anatase TiO2, Al-vacancy pair (AlTi–VO), charge +2, spin 1/2, about C1 symmetry, nucleus: O with 3 Ti at 1.93 to 2.00 Å, 2.71 Å from the atom with the most spin by DFT-HSE06 (remark: the defect's images may have set the spin's place) -> principal ¹⁷O hyperfine value (smallest in size) -2.05 MHz, principal ¹⁷O hyperfine value (middle in size) -2.20 MHz, principal ¹⁷O hyperfine value (largest in size) -21.1 MHz, core-polarization part of the isotropic ¹⁷O hyperfine coupling 5.23 MHz
amorphous indium zinc oxide with an atomic In:Zn ratio of 1:1, O atom (neighbours Zn at 1.90 Å (which has 4 O), Zn at 2.04 Å (4 O), In at 2.11 Å (6 O), In at 2.21 Å (6 O)), defect-free, melt-quenched sample 1, broadened by 1 eV, energy scale aligned to the experimental peak of ZnO by r2SCAN with a full core hole (remark: such values missed their lab check; a learned potential made the glass) -> onset of the O K-edge absorption (where the cross-section reaches 0.25 Mb) 531.81 eV, centroid of the O K-edge absorption (over 528 to 548 eV) 538.63 eV, peak energy of the O K-edge absorption (1st of 2 peaks) 535.4 eV, peak energy of the O K-edge absorption (2nd of 2 peaks) 538.3 eV